compound	system	theory	remark	result
hydroxylated wurtzite ZnO(10-10) with 3.0 terminal OH, 3.0 bridging OH and 3.0 H2O per nm², with SiH4 adsorbed	coverage 0.75 per nm², intact	ωB97M-V//r²SCAN+rVV10	not checked against measurements	E_ads (negative for stable adsorption) -0.32 eV
SiH2Cl2 on pristine rutile-type SnO2(110)	coverage 0.78 per nm², intact	HSE06-D3//r²SCAN+rVV10	not checked against measurements; depends on the slab's thickness; at best metastable, as a reacted form is lower in r2SCAN+rVV10	E_ads (negative for stable adsorption) -1.22 eV
benzene adsorbed on TiN(111), with a full layer of O in the places of the next N, and H on one O in three	coverage 1.08 per nm², intact	rev-vdW-DF2	not checked against measurements; an idealized termination	E_ads (negative for stable adsorption) -0.48 eV
CH3Cl adsorbed on Al/Ni-terminated NiAl(110)	-	optB88-vdW//rev-vdW-DF2	the same calculation in rev-vdW-DF2 missed its lab check	adsorption energy (negative values indicate binding) -0.37 eV; E_form (ref. CH4(g), HCl(g), H2(g)) 0.46 eV
CH3CH2CH2CH3 adsorbate on Al3Ti(110), Al-terminated	-	r²SCAN+rVV10//rev-vdW-DF2	the same calculation in rev-vdW-DF2 missed its lab check	adsorption energy (negative values indicate binding) -0.33 eV; E_f (vs. CH4(g), H2(g)) 1.88 eV
trifluoroacetylacetone (enol) adsorbed on hydroxylated monoclinic ZrO2(-111), with 4.5 bridging OH per nm²	coverage 0.75 per nm², intact	RPBE-D3//r²SCAN+rVV10	not checked against measurements; at best metastable, as a reacted form is lower in r2SCAN+rVV10; a bond of the surface opens	E_ads (negative for stable adsorption) -1.03 eV
SiMe3(OEt) adsorbed on bare α-MoO3(010)	coverage 0.77 per nm², intact	r²SCAN+rVV10	not checked against measurements; the gap nearly closes, so it's sensitive to the cell and method; at best metastable, as a reacted form is lower in r2SCAN+rVV10	E_ads (negative for stable adsorption) -0.40 eV
CH3 on CHC-precovered Rh(111) (4.0 CHC/nm²)	1.01 nm² cell	RPBE//rev-vdW-DF2	the same calculation in rev-vdW-DF2 missed its lab check on clean surfaces; the surface itself rearranges; the layer rearranges into a lower form than its reference	adsorption energy (negative values indicate binding) -1.31 eV; coverage-induced change in adsorption energy from the clean surface (positive if weaker) 0.10 eV
SiH2Br2 adsorbate on NbSi2(10-12), Si-terminated	-	r²SCAN+rVV10//rev-vdW-DF2	the same calculation in rev-vdW-DF2 missed its lab check; some starts fell apart, so it may be short-lived	adsorption energy (negative values indicate binding) -1.04 eV; E_form (ref. HBr(g), SiH4(g), H2(g)) -2.63 eV
Mo(CO)6 adsorbed on Mo(110) precovered with 9.1 CO per nm²	1.75 nm² cell	optB88-vdW//rev-vdW-DF2	the same calculation in rev-vdW-DF2 missed its lab check on clean surfaces	adsorption energy (negative values indicate binding) -2.40 eV; coverage-induced change in adsorption energy from the clean surface (positive if weaker) 2.00 eV
NO adsorbed on clean Si(100)-(2×2), primitive cell, buckled dimers	coverage 0.85 per nm², intact	HSE06-D3//r²SCAN+rVV10	the same calculation in r2SCAN+rVV10 missed its lab check	E_ads (negative for stable adsorption) -1.92 eV
CO/monolayer WSe2, freestanding	coverage 0.66 per nm², intact	rev-vdW-DF2//r²SCAN+rVV10	not checked against measurements	E_ads (negative for stable adsorption) -0.10 eV
adsorbed SiH3(NiPr2) on a dried amorphous SiO2 surface having strained, exposed Si atoms and 1.4 free OH groups per nm²	coverage 0.69 per nm², intact	rev-vdW-DF2//r²SCAN+rVV10	the same calculation in r2SCAN+rVV10 missed its lab check; one small patch, and a learned potential made the glass; the surface is metastable, as it has a lower form; at best metastable, as a reacted form is lower in r2SCAN+rVV10	E_ads (negative for stable adsorption) -1.39 eV
SiBrCl3* on Si-terminated TiSi2(021) (C49 phase, cell with a < c < b)	-	rev-vdW-DF2	this method missed its lab check	adsorption energy (negative values indicate binding) -0.38 eV; ΔE_form (ref. HCl(g), SiH4(g), HBr(g), H2(g)) -3.49 eV
ZrCp(NMe2)3 adsorbed on bare NiSi(010), in the setting Pnma, whose b is the shortest axis	coverage 0.44 per nm², intact	rev-vdW-DF2	not checked against measurements; the thin slab distorts; the surface is metastable, as it has a lower form	E_ads (negative for stable adsorption) -2.25 eV
BMe3 adsorbed on bare Cu(111)	coverage 1.14 per nm², intact	r²SCAN+rVV10	this method missed its lab check	E_ads (negative for stable adsorption) -0.49 eV
CO adsorbed on the clean Ti(0001) surface	coverage 0.84 per nm², intact	RPBE	the same calculation in r2SCAN+rVV10 missed its lab check; the slab's magnetism is unchecked	E_ads (negative for stable adsorption) -2.70 eV
RuCp2 adsorbed on bare Ru(0001)	coverage 0.99 per nm², intact	r²SCAN+rVV10	this method missed its lab check; partly dissociated, with a bond stretched by over 18%; at best metastable, as a reacted form is lower in r2SCAN+rVV10	E_ads (negative for stable adsorption) -1.80 eV
EtCOOH adsorbed on Ir(111), with a quarter layer of O in fcc hollows (2×2)	coverage 0.98 per nm², intact	r²SCAN+rVV10	not checked against measurements; at best metastable, as a reacted form is lower in r2SCAN+rVV10	E_ads (negative for stable adsorption) -1.32 eV
SiH2Cl2 adsorbed on bare In0.5Ga0.5As(110)	coverage 0.69 per nm², intact	r²SCAN+rVV10	this method missed its lab check; the alloy is an ordered stand-in; at best metastable, as a reacted form is lower in r2SCAN+rVV10	E_ads (negative for stable adsorption) -0.57 eV
Co(acac)3 adsorbed on Si-terminated CoSi2(111)	acac: acetylacetonate	r²SCAN+rVV10//rev-vdW-DF2	the same calculation in rev-vdW-DF2 missed its lab check	adsorption energy (negative values indicate binding) -1.28 eV; ΔE_form (ref. Co(s), CH4(g), H2O(g), H2(g)) 16.41 eV
Mn(MeCp)(CO)3 adsorbed on hydroxylated α-Al2O3(0001), with 15.3 bridging OH per nm²	coverage 0.73 per nm², intact	ωB97M-V//r²SCAN+rVV10	not checked against measurements	E_ads (negative for stable adsorption) -0.83 eV
iPrOH adsorbed on amorphous HfO2 with 6.7 OH per nm²	coverage 0.84 per nm², intact	rev-vdW-DF2//r²SCAN+rVV10	not checked against measurements; one small patch, and a learned potential made the glass	E_ads (negative for stable adsorption) -1.06 eV
GaN(0001) with OH on three of every four top Ga atoms and H2O on the fourth, with adsorbed H2S	coverage 0.95 per nm², intact	ωB97M-V//r²SCAN+rVV10	not checked against measurements; the slab has an unscreened polarization field; the surface is metastable, as it has a lower form	E_ads (negative for stable adsorption) -0.29 eV
SF6 on pristine rutile-type TiO2(110)	coverage 0.87 per nm², intact	RPBE-D3//r²SCAN+rVV10	not checked against measurements; depends on the slab's thickness	E_ads (negative for stable adsorption) -0.25 eV
Co(iPr-dad)2 adsorbed on Co/Si-terminated CoSi(100)	iPr-dad: 1,4-diisopropyl-1,4-diazabutadiene	r²SCAN+rVV10//rev-vdW-DF2	the same calculation in rev-vdW-DF2 missed its lab check; the energy of spin polarization is rev-vdW-DF2's; an adsorbed state has a lower form, perhaps behind a barrier; the slab's lower magnetic state isn't used	adsorption energy (negative values indicate binding) -2.12 eV; ΔE_form (ref. Co(s), CH4(g), NH3(g), H2(g)) 15.73 eV
H2O2 adsorbate on a clean MgO(100) substrate	coverage 0.71 per nm², intact	ωB97M-V//r²SCAN+rVV10	-	E_ads (negative for stable adsorption) -0.89 eV
CH3/Al3Sc(111) adsorption system (Al/Sc-terminated, 16.4 Al/nm² preadsorbed)	1.16 nm² cell	RPBE//rev-vdW-DF2	the same calculation in rev-vdW-DF2 missed its lab check on clean surfaces; the surface itself rearranges	adsorption energy (negative values indicate binding) -2.26 eV; coverage-induced change in adsorption energy from the clean surface (positive if weaker) -0.60 eV
InMe3 adsorbed on bare hexagonal La2O3(0001)	coverage 0.83 per nm², intact	RPBE-D3//r²SCAN+rVV10	not checked against measurements	E_ads (negative for stable adsorption) -1.15 eV
BuOH adsorbed on bare Cu2O(111)	coverage 0.81 per nm², intact	rev-vdW-DF2//r²SCAN+rVV10	-	E_ads (negative for stable adsorption) -1.29 eV
AlMe3 adsorbed on bare β-Si3N4(0001)	coverage 0.67 per nm², intact	rev-vdW-DF2//r²SCAN+rVV10	not checked against measurements; counts from the monomer, though the vapour can be largely dimers; the surface is metastable, as it has a lower form; at best metastable, as a reacted form is lower in r2SCAN+rVV10	E_ads (negative for stable adsorption) -2.61 eV
ZnEt2 adsorbed on fluorinated bixbyite In2O3(111), with 3.4 bridging F per nm²	coverage 0.56 per nm², intact	RPBE-D3//r²SCAN+rVV10	not checked against measurements; at best metastable, as a reacted form is lower in r2SCAN+rVV10; a bond of the surface opens	E_ads (negative for stable adsorption) -0.58 eV